La3NiSn [P63/mmc], (10-10) surface, 19.2 Å film; DFT (r2SCAN); mean NN distance 2.891 Å; separation of the film's two opposite outermost atomic planes 17.56 Å; smallest interatomic separation 2.515 Å
BaPb2C2O6F2 [R-3m], nanosheet, 1 monolayer; rVV10; CBM depth below vacuum 1.60 eV
(100) B19 TiAu surface [Pmma], film thickness 13.8 Å; hybrid DFT (HSE06); work function Φ 4.27 eV
(001) Sc4FeTe surface [C2/c], film thickness 5.1 Å; r²SCAN+rVV10; work function Φ 3.26 eV